First-principles data

| formula | space group | case | functional | result |
|---|---|---|---|---|
| YMnCo₄ | F-43m | Cd_Mn center, 1 out of 4 | rev-vdW-DF2 | density of states within about 0.4 eV of the Fermi level 1.143 states/eV per atom; spin polarisation near the Fermi level -64.07 %; net spin moment of the cell 32.92 μB; largest spin moment on one atom 3.627 μB |
| Mg6Ga5N | R-3c | neutral Ga vacancy (10-fold site), 24-atom cell | r2SCAN meta-GGA | density of states within about 0.4 eV of the Fermi level 0.213 states/eV per atom |